Formula, Case, Theory, Remark, Result
clean RuAl(110) slab, "Br atom (bonded to Si; one of 2 alike) of intact adsorbed SiBr4, coverage 1.00 per nm²", r2SCAN+rVV10, "at best metastable, as a reacted form is lower", bromine–silicon bond length 2.20 Å; height above the topmost non-hydrogen atom of the adsorbate-free surface 5.8 Å
gaseous silicon tetrabromide (SiBr4), "Br atom (bonded to Si; one of 4 alike), isolated molecule", r2SCAN+rVV10, -, bromine–silicon bond length 2.19 Å